Compound	Functional	Remark	E_exch, barrier for swapping with a top-layer atom [eV]
single adsorbed zinc atom on a pseudomorphic zinc double layer supported on Cu(100)	RPBE	not checked against measurements; a lower route may have been missed; a lower site may have been missed; the adatom is metastable, as it's lower once it enters or rearranges the surface; it may sink or react before it hops; the adatom is partly embedded, or the surface buckles under it; the added element's arrangement is assumed	0.024
single W adatom on a single pseudomorphic layer of Au on Ru(0001)	DFT (PBEsol)	not checked against measurements; the adatom is metastable, as it's lower once it enters or rearranges the surface; functionals disagree on its spin; the added element's arrangement is assumed	0.443
single Ti adatom on Au(111) with both in-plane lattice constants reduced by 3%	r2SCAN+rVV10	not checked against measurements; the adatom is metastable, as it's lower once it enters or rearranges the surface; a lower route may have been missed	0.471
a single Ni adatom on Mo(100)	r2SCAN+rVV10	this method missed its lab check on barriers; probably depends on the cell's size; the slab's magnetism may be an artefact	1.184
a single Ru adatom on two layers of pseudomorphic Ti on Ta(110)	DFT (PBEsol)	not checked against measurements; the added element's arrangement is assumed	0.872